crystal	space group	theory	result
BaMn2TiSi2O10	P21/m	HSE06	largest absolute integrated magnetization in any Mn atomic sphere 3.76 μ_B; largest absolute integrated magnetization in any O atomic sphere 0.16 μ_B
FeV2O6	P21/c	HSE06	largest absolute integrated magnetization in any Fe atomic sphere 3.93 μ_B; largest absolute integrated magnetization in any V atomic sphere 0.72 μ_B; largest absolute integrated magnetization in any O atomic sphere 0.11 μ_B
NiCo2F6	P42/mnm	HSE06	largest absolute integrated magnetization in any Co atomic sphere 2.65 μ_B; largest absolute integrated magnetization in any Ni atomic sphere 1.76 μ_B
ZnTi9S16	Pc	HSE06	largest absolute integrated magnetization in any Ti atomic sphere 0.70 μ_B